Computed values

formula	space group	case	theory	remark	result
Li4OBr2	I4/mmm	-	HSE06	-	theoretical band gap 6.1 eV
Ga5ScN6	Pmm2	on the lattice of Ga5AlN6	r2SCAN	-	shear modulus (Hill average) 84.49 GPa; Young's modulus (Hill average) 226.2 GPa; Poisson's ratio (Hill average) 0.339; longitudinal speed of sound in a polycrystal 7.681 km/s; transverse speed of sound in a polycrystal 3.794 km/s
caesium hexafluoromanganate(IV)	#164	+2% biaxial strain in the (0001) plane	vdW-DF-cx	-	largest spin moment on one atom 2.623 μB
NiPtAg12	#2	-	r2SCAN	-	density 11.07 g/cm³; mean distance to the nearest neighbour 2.796 Å; lattice constant a 4.963 Å; lattice constant b 5.731 Å; lattice constant c 9.019 Å; mean distance from the Ag site to its 12 nearest neighbours 2.870 Å
PuRuB4	#65	-	PBEsol+SOC	not the ground state	net magnetic moment 0.6 μB/atom
CsNaCd2Sb2	#164	-	PBEsol	-	volume 31 Å³/atom
HfCo3B2	#191	-	HSE06	-	density of states within about 0.2 eV of the Fermi level 0.225 states/eV per atom
SiGe3N4O2	P1	+3% biaxial strain in the (001) plane	r2SCAN	doubtful: two programs disagree under PBEsol	energy relative to the unstrained cell 17.20 meV/atom
SrMnAs2	I4/mmm	at 1.5 GPa	PBEsol	-	volume 21 Å³/atom
Ni6SiGe	P4/mmm	+2% uniaxial strain along [100]	OFR2	-	energy relative to the unstrained cell 2.694 meV/atom; uniaxial stress, positive in tension 4.594 GPa
BaSr2CaTe4	#10	-	PBEsol	-	hole mass (harmonic mean over directions) 0.349 m_e; shear modulus (Hill average) 20.99 GPa; Young's modulus (Hill average) 52.65 GPa; Poisson's ratio (Hill average) 0.254; longitudinal speed of sound in a polycrystal 3.603 km/s
Al6Se5S	#156	at 0.5 GPa	revPBE0	-	theoretical band gap 2.7 eV